DFT results

rhombohedral Na<sub>4</sub>CaU<sub>3</sub>N<sub>8</sub> in R-3m, no. 166 by r2SCAN meta-GGA -> conduction-band effective mass 8.50 m0
trigonal KGaCr<sub>2</sub>O<sub>8</sub> in P-3, no. 147 by r2SCAN meta-GGA -> conduction-band effective mass 2.40 m0
monoclinic Sr<sub>2</sub>CaPbBr<sub>8</sub> in P2/m, no. 10 by r2SCAN+rVV10 -> conduction-band effective mass 1.40 m0
monoclinic Al<sub>4</sub>GeO<sub>8</sub> in C2/m, no. 12 by r2SCAN meta-GGA -> conduction-band effective mass 0.44 m0
rhombohedral Li<sub>3</sub>CoCr<sub>3</sub>O<sub>8</sub> in R-3m, no. 166 by r2SCAN+U -> conduction-band effective mass 2.00 m0
triclinic C<sub>6</sub>H<sub>8</sub>CaN<sub>2</sub>O<sub>8</sub>S<sub>2</sub> in P-1, no. 2 by r2SCAN+rVV10 -> conduction-band effective mass 5.40 m0
orthorhombic Li<sub>5</sub>CrCl<sub>8</sub> in Cmmm, no. 65 by r2SCAN+U -> conduction-band effective mass 4.70 m0
monoclinic AgPb<sub>2</sub>IBr<sub>4</sub> in C2/m, no. 12 by r2SCAN+rVV10 -> conduction-band effective mass 0.55 m0
tetragonal Ba<sub>3</sub>GaO<sub>4</sub>F in I4/mcm, no. 140 by r2SCAN meta-GGA -> conduction-band effective mass 0.90 m0
monoclinic Ag<sub>3</sub>BiF<sub>6</sub> in P2<sub>1</sub>/c, no. 14 by r2SCAN meta-GGA -> conduction-band effective mass 2.20 m0
Cs3SmSb2O6 in P-3m1 by r2SCAN meta-GGA -> conduction-band effective mass 1.60 m0
tetragonal Sr<sub>2</sub>CuO<sub>2</sub>(CO<sub>3</sub>) in I-42m, no. 121 by r2SCAN meta-GGA -> conduction-band effective mass 0.94 m0
monoclinic SrTiGeO<sub>5</sub> in P2<sub>1</sub>/c, no. 14 by r2SCAN meta-GGA -> conduction-band effective mass 1.60 m0
NaIn2UCl6 in R3 by r2SCAN+U -> conduction-band effective mass 1.00 m0
hexagonal K<sub>3</sub>Se<sub>2</sub>S in P-62m, no. 189 by r2SCAN+rVV10 -> conduction-band effective mass 0.37 m0
rhombohedral K<sub>3</sub>Tl<sub>3</sub>MnBr<sub>8</sub> in R-3m, no. 166 by r2SCAN+U+rVV10 -> conduction-band effective mass 1.00 m0
tetragonal Eu<sub>2</sub>HI<sub>2</sub>F in P-4m2, no. 115 by r2SCAN+rVV10 -> conduction-band effective mass 1.10 m0
monoclinic SrCa<sub>2</sub>IrO<sub>6</sub> in P2<sub>1</sub>/c, no. 14 by r2SCAN meta-GGA -> conduction-band effective mass 6.60 m0
trigonal Ge<sub>3</sub>Si<sub>2</sub>O(PO<sub>4</sub>)<sub>6</sub> in P-31c, no. 163 by r2SCAN meta-GGA -> conduction-band effective mass 0.68 m0
cubic Li<sub>6</sub>O(AsO<sub>4</sub>)I in F-43m, no. 216 by r2SCAN meta-GGA -> conduction-band effective mass 0.54 m0
tetragonal Li<sub>2</sub>SrSiSe<sub>4</sub> in I-42m, no. 121 by r2SCAN meta-GGA -> conduction-band effective mass 0.42 m0
orthorhombic Pb<sub>4</sub>IF<sub>7</sub> in Cmcm, no. 63 by r2SCAN meta-GGA -> conduction-band effective mass 0.64 m0
C18H12CrN3O2 in P-1 by r2SCAN+rVV10 -> conduction-band effective mass 9.00 m0
monoclinic RbTcBr<sub>5</sub> in C2/c, no. 15 by r2SCAN+rVV10 -> conduction-band effective mass 0.75 m0
monoclinic C<sub>4</sub>H<sub>9</sub>NO in P2<sub>1</sub>/c, no. 14 by r2SCAN+rVV10 -> conduction-band effective mass 3.20 m0
trigonal RbKOsCl<sub>6</sub> in P312, no. 149 by r2SCAN+rVV10 -> conduction-band effective mass 25.00 m0
KMnBrCl2 in P4/mmm by r2SCAN+U+rVV10 -> conduction-band effective mass 0.73 m0
RbK2Br3 in Immm by r2SCAN+rVV10 -> conduction-band effective mass 0.39 m0
monoclinic Rb<sub>2</sub>Sb<sub>4</sub>O<sub>11</sub> in C2/m, no. 12 by r2SCAN meta-GGA -> conduction-band effective mass 0.40 m0
orthorhombic dirubidium chromium tetrachloride in Cmce, no. 64 by r2SCAN+U+rVV10 -> conduction-band effective mass 1.60 m0
tetragonal Rb<sub>2</sub>CuBr<sub>2</sub>Cl<sub>4</sub> in I4/mmm, no. 139 by r2SCAN+rVV10 -> conduction-band effective mass 0.82 m0
orthorhombic Re<sub>2</sub>O<sub>5</sub>(SO<sub>4</sub>)<sub>2</sub> in Pbcm, no. 57 by r2SCAN+rVV10 -> conduction-band effective mass 5.50 m0